mBEEF run on BaHfSb2O8 (space group C2/m) finished: volume = 18 Å^3/atom
PBE0 run on Rb2K2ZnBi2 (space group R-3m), on the lattice of Cs2K2ZnBi2 finished: calculated minimum direct band gap = 1.635 eV